{"formula": "SrSn2Bi", "sg": "#123", "xc": "WC", "DOS within ~0.2 eV of EF [states/eV per atom]": 0.581}
{"formula": "Pt6CdAg3", "sg": "#6", "case": "+1.5% (010) biaxial strain", "xc": "PET-OMAD-S (machine-learned potential)", "V/N [A^3/atom]": 16}
{"formula": "ordered Pb2Si0.5Ge2.5", "sg": "#8", "case": "lattice parameters set to Sn4SiGe5 values", "xc": "DFT-PBEsol", "remark": "without LO-TO splitting", "highest-frequency Γ mode without LO–TO splitting [cm-1]": 376}
{"formula": "SnZrI6", "sg": "#148", "xc": "PET-OMAD-S (machine-learned potential)", "remark": "without LO-TO splitting", "highest-frequency Γ mode without LO–TO splitting [cm-1]": 160}
{"formula": "NiAuIn4", "sg": "P4/mmm", "xc": "DFT-r2SCAN", "θD from elastic constants [K]": 225.7}
{"formula": "Mg3TaN3", "sg": "#63", "case": "+2% (100) biaxial strain", "xc": "DFT-PBEsol", "strain-induced change in total energy [meV per atom]": 3.744, "average in-plane stress (tensile positive) [GPa]": 2.229}
{"formula": "MgZnC4N4S4", "sg": "I-4", "xc": "DFT-r2SCAN", "ρ [g/cm3]": 1.787, "mean nearest-neighbour distance [Å]": 1.447, "cell parameter a [Å]": 10.93, "mean bond length between the Zn site and its 4 nearest neighbours [Å]": 2.364}
{"formula": "Ga7P3Bi2Sb2", "sg": "#160", "xc": "PET-OMat-S (machine-learned potential)", "formation energy [eV per atom]": -0.1}
{"formula": "Ca4RuIr3Ga2Si2", "sg": "Fmm2", "xc": "DFT-PBEsol", "polycrystalline longitudinal sound velocity [km/s]": 4.356, "transverse elastic wave velocity in the polycrystal [km/s]": 2.574, "θD from elastic constants [K]": 312.4}
{"formula": "BiNbO4", "sg": "P2/c", "case": "on the lattice of InNbO4", "xc": "DFT-PBEsol", "wavenumber of the lowest-lying optical phonon at the Brillouin zone centre (negative if imaginary) [cm-1]": 86.94}
{"formula": "Na4OCl2", "sg": "#139", "xc": "DFT-PBEsol", "V/N [A^3/atom]": 20}
{"formula": "LaPdPb2Si", "sg": "I4mm", "xc": "DFT-PBEsol", "wavenumber of the lowest-lying optical phonon at the Brillouin zone centre (negative if imaginary) [cm-1]": 60.21}
{"formula": "ZrNbTiN3", "sg": "#164", "xc": "DFT-r2SCAN", "remark": "doubtful", "e-ph resistivity at 300 K (I ∥ ab) [micro-ohm cm]": 80.52, "c-axis electron-phonon resistivity at 300 K [micro-ohm cm]": 169.4, "electron-phonon coupling strength λ": 0.278, "conduction-electron mean free path at 300 K [nm]": 7.164}
{"formula": "KAlTe2", "sg": "#140", "xc": "DFT-r2SCAN", "cell parameter a [Å]": 8.673, "c [Å]": 6.967, "ρ [g/cm3]": 4.072, "mean nearest-neighbour distance [Å]": 2.859}
{"formula": "Ti4BN3", "sg": "#221", "xc": "r2SCAN+SOC", "DOS within ~0.2 eV of EF [states/eV per atom]": 0.344}
{"formula": "tetradymite (Bi2Te2S)", "sg": "#166", "case": "applied [1-100]–[0001] shear of +1.12%", "xc": "DFT (LDA)", "wavenumber of the lowest-lying optical phonon at the Brillouin zone centre (negative if imaginary) [cm-1]": 40.75}
{"formula": "Mg2LaAs2", "sg": "#164", "xc": "DFT-r2SCAN", "e-ph resistivity at 300 K (I ∥ ab) [micro-ohm cm]": 45.13, "c-axis electron-phonon resistivity at 300 K [micro-ohm cm]": 795.0, "electron-phonon coupling strength λ": 0.509, "conduction-electron mean free path at 300 K [nm]": 3.800}
{"formula": "Y2ZnAl", "sg": "#123", "xc": "DFT-HSE06", "remark": "doubtful: it includes the strain energy of another functional's geometry", "total energy with respect to the Fm-3m structure [meV per atom]": 2.25}
{"formula": "ordered Cs2CdSn0.5Si0.5", "sg": "#38", "xc": "DFT-r2SCAN", "wavenumber of the lowest-lying optical phonon at the Brillouin zone centre (negative if imaginary) [cm-1]": 30.53}
{"formula": "Sr4ZrPb3O12", "sg": "#2", "case": "+0.8% (010) biaxial strain", "xc": "CHGNet 0.3.0 (machine-learned potential)", "V/N [A^3/atom]": 15}
{"formula": "ZrGaAl2", "sg": "#139", "xc": "DFT-r2SCAN", "V/N [A^3/atom]": 17}
{"formula": "ordered Co5Si0.5Ge0.5", "sg": "#44", "xc": "AM05", "remark": "doubtful: it includes the strain energy of another functional's geometry", "formation energy [eV per atom]": -0.1}
{"formula": "CIN", "sg": "#160", "xc": "r2SCAN+D3(BJ)", "wavenumber of the lowest-lying optical phonon at the Brillouin zone centre (negative if imaginary) [cm-1]": 140.2}
{"formula": "fluorite-type PtAl2", "sg": "Fm-3m", "case": "-3.6% uniaxial strain along [001]", "xc": "HSE12s", "remark": "without LO-TO splitting", "highest-frequency Γ mode without LO–TO splitting [cm-1]": 334}